Calculated properties

PBE-D4 run on AFI-structured SiO2 at a temperature of 370 K and a pressure of 3 bar, 10% SF6 in N2 finished: adsorption selectivity S_ads = 439